Computed values

| Compound | System | Theory | Distance from the Ta atom to its nearest neighbour, O (charge -1) [Å] | Displacement of the Ta atom from the lattice site (charge -1) [Å] |
|---|---|---|---|---|
| rhombohedral perovskite LaAlO3 | tantalum replacing aluminum | DD-RSH-CAM | 2.08 | 0.00 |